| crystal | symmetry | theory | result |
|---|---|---|---|
| lanthanum scandium selenide La6ScSe8 | Fm-3m | r2SCAN+rVV10 | ε2^inter(3 eV) 1.1; ε2^inter(5 eV) 6.5 |
| Y-Ir-Au-Al compound Y2IrAuAl4 | Amm2 | r²SCAN | ε2^inter(0.5 eV) 37; ε2^inter(0.75 eV) 26; ε2^inter(1 eV) 20; ε2^inter(1.25 eV) 19; ε2^inter(1.5 eV) 23; ε2^inter(2 eV) 24 |
| Ba-Au-In-Ga compound Ba2AuIn4Ga3 | P-4m2 | r²SCAN | ε2^inter(3 eV) 15; ε2^inter(5 eV) 5.0 |
| Ca-Cu-Ga compound Ca4CuGa | I422 | r²SCAN | ε2^inter(3 eV) 2.9; ε2^inter(5 eV) 4.0 |
| YPd4Zn8 | I4/mmm | r²SCAN | ε2^inter(0.5 eV) 89; ε2^inter(0.75 eV) 52; ε2^inter(1 eV) 39; ε2^inter(1.25 eV) 21; ε2^inter(1.5 eV) 14; ε2^inter(2 eV) 8.8 |
| lanthanum tin antimonide LaSnSb2 | P4/mmm | r2SCAN+rVV10 | ε2^inter(3 eV) 14; ε2^inter(5 eV) 6.0 |
| iron aluminum germanide Fe2AlGe | P4/mmm | r²SCAN | ε2^inter(3 eV) 14; ε2^inter(5 eV) 10 |
| tin antimonide Sn3Sb4 | R-3m | r2SCAN+rVV10 | ε2^inter(0.5 eV) 140; ε2^inter(0.75 eV) 181; ε2^inter(1 eV) 170; ε2^inter(1.25 eV) 78; ε2^inter(1.5 eV) 46; ε2^inter(2 eV) 22 |
| Hf-Ag-Zn compound Hf4AgZn | P4/mmm | r²SCAN | ε2^inter(0.5 eV) 49; ε2^inter(0.75 eV) 31; ε2^inter(1 eV) 30; ε2^inter(1.25 eV) 24; ε2^inter(1.5 eV) 22; ε2^inter(2 eV) 21 |
| AuIn6Bi2 | P2/m | r2SCAN+rVV10 | ε2^inter(0.5 eV) 74; ε2^inter(0.75 eV) 67; ε2^inter(1 eV) 53; ε2^inter(1.25 eV) 46; ε2^inter(1.5 eV) 40; ε2^inter(2 eV) 30 |
| Sr-Ag-Ga compound SrAgGa | P-6m2 | r²SCAN | ε2^inter(3 eV) 4.5; ε2^inter(5 eV) 4.5 |
| Ca-La-Pt compound Ca5LaPt6 | Cmmm | r²SCAN | ε2^inter(0.5 eV) 24; ε2^inter(0.75 eV) 30; ε2^inter(1 eV) 49; ε2^inter(1.25 eV) 38; ε2^inter(1.5 eV) 31; ε2^inter(2 eV) 18 |
| lanthanum silver selenide La6AgSe5 | C2/m | r2SCAN+rVV10 | ε2^inter(0.5 eV) 51; ε2^inter(0.75 eV) 48; ε2^inter(1 eV) 40; ε2^inter(1.25 eV) 18; ε2^inter(1.5 eV) 7.9; ε2^inter(2 eV) 3.1 |
| Sc-Ni-Pd compound Sc5NiPd4 | P4/mmm | r²SCAN | ε2^inter(0.5 eV) 10; ε2^inter(0.75 eV) 11; ε2^inter(1 eV) 16; ε2^inter(1.25 eV) 8.9; ε2^inter(1.5 eV) 6.0; ε2^inter(2 eV) 6.4 |
| YMg3Ag2 | C2/m | r²SCAN | ε2^inter(3 eV) 5.9; ε2^inter(5 eV) 3.0 |
| Ba-Pt-In-Ga compound Ba2Pt4InGa3 | P-4m2 | r²SCAN | ε2^inter(3 eV) 8.7; ε2^inter(5 eV) 5.7 |